the third transition state in the aqueous cleavage of the Ge-O bond of Ge(OH)F2-OSiH3 (a cluster model of SiGe's oxide) by HF (3 further explicit waters, etchant at 1 mol/L, associative path; at this point: 2 H transfers) was studied in B3LYP-D4/C-PCM, where its Ge–O_LG distance (LG: leaving group) equals 1.935 angstrom and its unsigned wavenumber of the imaginary mode equals 522 cm⁻¹. Be/Zr co-substituted wurtzite AlN with cation-site fractions of 12.5% Be and 12.5% Zr (zero stress, single Al36Be6Zr6N48 SQS, homogeneous polarization switching via the nonpolar h-BN-like phase) was studied in DFT-LDA (remark: not checked against measurements), where its energy barrier for polarization reversal equals 138.5 meV per formula unit, its energy of the switched state referenced to the as-built state, dopants staying on the same sites equals -2.4 meV per formula unit and its spontaneous polarization Ps (half the switched charge along c) equals 121.3 μC/cm2. Within r2SCAN+rVV10, the etch step Cl2(g) → Cl (on a further Si) + Cl (on its neighbour Si), with the surface's Si-Si and Si-Si parted, and Si-H formed (the first reaction of Cl2 near the Si-Si back bond of (*Si)3SiH) on Si(111) with every top Si atom bearing a single H (surface unit cell of 1.15 nm²) (remark: this method missed its lab check on barriers; another bond may react more easily) is found to have an activation energy from the adsorbed state of 0.56 eV, a transition state energy with respect to the separated reactants of 0.33 eV, an energy barrier for the back reaction of 1.37 eV and a largest cumulative energy rise between any state and a later one on the reaction pathway of 0.56 eV. Intact adsorbed Cr(CO)6 on OH-terminated m-HfO2(-111) (terminal OH: 2.3 nm⁻², bridging OH: 2.3 nm⁻²) (adsorption density 0.76 nm⁻²) was studied in r2SCAN on r2SCAN+rVV10 geometries (remark: a bond of the surface opens), where its ΔVL on adsorption with respect to the adsorbate-free substrate equals 0.42 eV. Within HSE06 hybrid DFT, a Ga vacancy with added H near the interface of Al2O3 on GaN(0001) (0.8 Å into the GaN from interface 1, the Ga face, (0001), of GaN against Al2O3) (remark: one site in one model) is found to have a net spin magnetic moment in charge state +1 of 1 Bohr magnetons, a d(H–N), shortest bond of the H atom, q = +1 of 1.045 angstrom, an IAO-based partial atomic charge on H at total charge +1 of 0.29 e and a largest Hirshfeld atomic magnetic moment, on N, in charge state +1 of 0.68 Bohr magnetons. A Si atom (bonded to 4 N at 1.66 to 1.87 Å; 1.8 Å from the defect's centre; 2.9 Å into the amorphous Si3N4 from the interface at the N face (000-1) of Al0.25Ga0.75N) at an N vacancy (charge +1; 2.3 Å into the amorphous Si3N4 from the interface at the N face (000-1) of Al0.25Ga0.75N) in a stack of Si3N4 on the polar faces of Al0.25Ga0.75N was studied in HSE06 ΔSCF (remark: atoms' shifts narrowly missed their lab check; one small model of the interface; includes a wider rearrangement of the stack; a bond of the stack has broken; a lower structure may be missing; the frozen core made Si's shifts 12% too large in test molecules), where its Si 2p core-level shift with respect to the mean binding energy in the interior of a-Si3N4 without the defect equals 0.25 eV. the reaction Ru(CH2CHCHCH2)(PhEt)* + O* → Ru(cyclo[C(CH2CH2)CHCHCHCHCH])(CH2CHCHCH2)* + OH* on Ru(10-15) precovered with 5.9 O per nm² (1.69 nm² cell, PhEt: ethylbenzene) was studied in optB88-vdW//rev-vdW-DF2 (remark: the same calculation in rev-vdW-DF2 missed its lab check on clean surfaces' barriers; the layer rearranges into a higher form than its reference, and a lower one may exist; the search may have missed a lower arrangement of the layer; further bonds break past the saddle), where its transition-state energy relative to the separately adsorbed reactants equals 1.54 eV. Within binary-encounter-Bethe (BEB) theory on G0W0 levels//ωB97X-D3(BJ), gaseous NH2I (name: iodoamine) (remark: this method missed its lab check) is found to have a maximum total electron-impact ionization cross section of 8.19 Å². a shorted capacitor of polar (Pca21) ZrO2 (111) between Pd(111) electrodes (6 cation planes thick, fcc Pd strained to fit the film, abrupt single-domain model, polarization counted from cubic fluorite) was studied in RPBE on r2SCAN+rVV10 geometries (remark: the same calculation in r2SCAN+rVV10 missed its lab check; includes any change in the interface's bonding), where its electron barrier change ΔΦn upon polarization switching (away from the electrode minus toward it) equals 0.15 eV. Within harmonic transition-state theory on RPBE//rev-vdW-DF2, the reaction Rh(Me-amd)(CO)2* → Rh(CH3NC(CH3)NCH2)(CO)2* + H* on Rh(111) precovered with 6.4 CH3 per nm² (1.57 nm² cell, Me-amd: N,N'-dimethylacetamidinate) (remark: any barrier to entering the layer is left out; may be too fast, as any rise to the separated fragments isn't counted) is found to have a log10 of the reactive sticking probability at 300 °C, assuming no blocking by the layer of -19.2. The (Si_Y–Ge_Y) defect complex in cubic Y2O3 (charge +1, spin 1/2, on the Y site with 6 O at a mean 2.28 Å and the Y site with 6 O at a mean 2.28 Å, about C1 symmetry, nucleus: O with 1 Ge at 1.89 Å and 3 Y at 2.37 to 2.47 Å, 1.89 Å from the atom with the most spin) was studied in PBEsol on HSE06 geometries (remark: this charge is never the stable one), where its isotropic part of the ¹⁷O hyperfine tensor equals -59.3 MHz, its anisotropic ¹⁷O hyperfine coupling constant b (A∥ = a + 2b) equals -15.7 MHz, its ¹⁷O quadrupolar coupling constant CQ equals -4.72 MHz and its local spin population from Voronoi analysis equals 0.107 electrons. An O atom (bonded to 1 In and 2 Ga; 3.79 Å from the defect) at interstitial H (charge -1; as a hydroxyl; nearest metals Ga at 2.5 Å, Ga at 2.6 Å, In at 2.9 Å, In at 3.1 Å and Ga at 3.3 Å) in amorphous In-Ga oxide (In:Ga = 1:2) was studied in HSE06 on r2SCAN geometries (remark: such values missed their lab check; a learned potential made the glass; it may ionize in a larger cell; metals trap two of the electrons, and in HSE06 such forms are almost never as stable as charge +1), where its ¹⁷O QCC (C_Q) equals 4.34 MHz. An In atom (bonded to 6 O; 2.47 Å from the defect) at an O vacancy (charge +2; the missing O was bonded to 4 In; nearest metals In at 2.0 Å, In at 2.3 Å, In at 2.5 Å, In at 2.6 Å and In at 3.1 Å) in amorphous In-Ga-Zn-O (In:Ga:Zn = 4:1:1) was studied in LAK on r2SCAN geometries (remark: such values missed their lab check, which had only other elements; a learned potential made the glass; includes a lasting rearrangement of the glass), where its C_Q (e²qQ/h) of ¹¹⁵In equals 298 MHz. gaseous SiCl2(OH)2 (name: dichlorodihydroxysilane) was studied in G0W0@ωB97X-D3(BJ)//ωB97X-D3(BJ), where its binding energy of occupied level 7, counted from the highest, with levels of like energy grouped equals 14.1 eV, its binding energy of occupied level 8, counted from the highest, with levels of like energy grouped equals 14.7 eV, its binding energy of occupied level 9, counted from the highest, with levels of like energy grouped equals 15.4 eV, its binding energy of occupied level 10, counted from the highest, with levels of like energy grouped equals 16.8 eV and its binding energy of occupied level 11, counted from the highest, with levels of like energy grouped equals 18.1 eV. an extra Ir atom in H-free amorphous silicon oxycarbide with 9% C (charge state +1, EF at midgap, averaged over the lowest-energy site of each cell) was studied in HSE06 on r2SCAN geometries (remark: not checked against measurements; the glass is a bond-switching model), where its solution energy relative to an isolated Ir atom equals -2.95 eV. Within r2SCAN+rVV10//rev-vdW-DF2, the WOCl4 adsorbate on a tetragonal WSi2(112) slab with Si termination and a pre-existing Cl adlayer of 6.4 atoms nm⁻² (1.24 nm² surface supercell) (remark: the same calculation in rev-vdW-DF2 missed its lab check on clean surfaces; the surface itself rearranges; the layer has a lower arrangement that the search missed; may include a further rebuilding of the surface) is found to have a surface binding energy of the adsorbate, Eb (negative if bound) of -0.50 eV. Within rev-vdW-DF2, Pd_4 cluster on monolayer MoSe2 (most stable cluster geometry obtained, surface reaction not included) (remark: the same calculation in r2SCAN+rVV10 missed its lab check) is found to have a binding energy per atom relative to isolated adatoms (positive = bound) of 0.26 eV, an energy to remove one atom from the cluster as an isolated adatom of 0.53 eV, an energy per metal atom referenced to the bulk phase of the metal of 1.59 eV, a cohesive energy per atom of the adsorbed cluster, including its bonding to the surface, vs. free atoms (positive = bound) of 2.43 eV and a fragmentation energy into adsorbed clusters of 2 and 2 atoms of 0.86 eV. A free-standing 0.92 nm thick (010) film of Ni2Si (space group Pnma) (5 atomic layers, 300 K, current along [100]) was studied in r2SCAN meta-GGA (remark: not checked against measurements), where its G_ball/W equals 7.17 G₀/nm, its Sharvin conductance per unit area equals 0.601 ×10¹⁵ S/m², its specific ballistic conductance (G/A) divided by its bulk value equals 0.883 and its conductivity relative to bulk at the same constant relaxation time equals 0.603. The etch step (*CH2)SiF3 + HF(g) + NH3(g) → *CH3 + NH3(g) + SiF4(g) (HF breaking the last Si-C back bond, with NH3 as the proton's relay) on α-cristobalite SiO2(101) with 4.9 single silanols per nm² (1.63 nm² cell) was studied in r2SCAN+rVV10 (remark: a proton is already shared or passed in the adsorbed state; the saddle covers only a later part of the step), where its change in zero-point energy from the adsorbed reactant to the transition state equals -0.08 eV. Within RPBE//rev-vdW-DF2, an OH overlayer on Al-terminated D023-ZrAl3(110) (1.47 nm² surface supercell) (remark: not checked against measurements) is found to have an average formation energy per adsorbate at a coverage of 0.7 nm⁻², relative to gas-phase H2O and H2 of -1.32 eV and an average formation energy per adsorbate at a coverage of 2.0 nm⁻², relative to gas-phase H2O and H2 of -1.32 eV. Within DFT (PBEsol), RuSi (space group Pm-3m) (in shear on (123) along [-1-11], other stresses relaxed) is found to have a shear component of the Cauchy stress at an imposed shear strain of 1.4% of 1.80 GPa, a shear component of the Cauchy stress at an imposed shear strain of 3.5% of 4.71 GPa, a shear component of the Cauchy stress at an imposed shear strain of 7% of 9.89 GPa, a shear component of the Cauchy stress at an imposed shear strain of 10.5% of 14.4 GPa and a shear component of the Cauchy stress at an imposed shear strain of 14% of 17.1 GPa. The band of the skeletal bend at C bonded to Mo and O (mixed with the skeletal bend at Mo bonded to five C and four Cu; the 2nd highest in wavenumber of 3 such; 4 modes per cell) at the reacting site after the step Mo(CO)6 → Mo(CO)5* + CO* on bare Cu(111) (0.9 nm² cell) was studied in DFT (PBEsol) (remark: not checked against measurements; the product may have lower forms), where its integrated IR absorption intensity per cell, polarised along the surface normal equals 3.2 km/mol. Within transition-state theory with Eckart tunneling on PBE0-D3(BJ)//ωB97X-D3(BJ), the gas-phase oxidative addition Mo(EtCp)2 + CH4 → MoH(EtCp)2(CH3) (remark: the same calculation in ωB97M-V missed its lab check on rates; needs a change of spin, so may be far slower; another path, which needs no crossing of spins, may set the rate; may be far slower at low pressure) is found to have a log₁₀ k∞ at 100 °C (singlet PES, k∞ in cm³ molec⁻¹ s⁻¹) of -22.6, a log₁₀ k∞ at 200 °C (singlet PES, k∞ in cm³ molec⁻¹ s⁻¹) of -20.9, a log₁₀ k∞ at 300 °C (singlet PES, k∞ in cm³ molec⁻¹ s⁻¹) of -19.7 and a log₁₀ k∞ at 400 °C (singlet PES, k∞ in cm³ molec⁻¹ s⁻¹) of -18.8. Within LAK on r2SCAN geometries, a Ga atom (bonded to 4 O at 1.83 to 1.91 Å) (the lower in coupling of 2 such) in amorphous In-Ga-Zn oxide (In:Ga:Zn = 1:3:6) (defect-free, quenched sample 5) (remark: such values missed their lab check; a learned potential made the glass) is found to have a C_Q(⁷¹Ga) of 11.1 MHz.